| Formula | Space group | Case | Functional | Remark | E_f [eV atom⁻¹] | experiment |
|---|---|---|---|---|---|---|
| ordered CdSe0.5S0.25Te0.25 | No. 6 | - | LDA | - | -0.51 | - |
| Si3H | No. 164 | two-dimensional crystal, 1 ML | LDA | doubtful: it includes the strain energy of another functional's geometry | 0.03 | - |
| GaAl3N4 | P3m1 | - | PBEsol | doubtful: it includes the strain energy of another functional's geometry | -1.21 | - |
| ordered Sr0.5Ca0.5IrO3 | No. 38 | - | PBEsol | doubtful: it includes the strain energy of another functional's geometry | -1.76 | - |
| NbTa3C3 | No. 160 | - | PBE | doubtful: it includes the strain energy of another functional's geometry | -0.62 | - |
| ScInN2 | R-3m | - | PBEsol | - | -0.97 | - |
| ZrTiSi2 | Pmn21 | - | PBE | doubtful: it includes the strain energy of another functional's geometry | -0.84 | - |
| ordered W0.5Mo0.5Si2 | No. 11 | - | PBEsol | - | -0.53 | - |
| ordered In0.5Al0.5Se | - | two-dimensional crystal | PBEsol+D3(BJ) | - | -0.31 | - |
| rhombohedral Ca3SiO5 | - | - | optB88-vdW | doubtful: it includes the strain energy of another functional's geometry | -3.33 | formation enthalpy -2929 kJ/mol (hatrurite, 298 K) |
| K2NaScF6 | P4/mmm | - | PBE | - | -3.26 | - |
| AlB3P2As2 | No. 160 | - | LDA | - | -0.14 | - |